Compound & Space group & Functional & Result \\
\hline
1 µm of GaAs, doped to 3e16 cm⁻³ & - & GGA-PBEsol & mixing enthalpy ΔH$_{mix}$ relative to the binaries 0.0 meV atom⁻¹ \\
CaAuBi & P4/nmm, No. 129 & r2SCAN+rVV10 & total magnetic moment per atom 0.0 μB/atom \\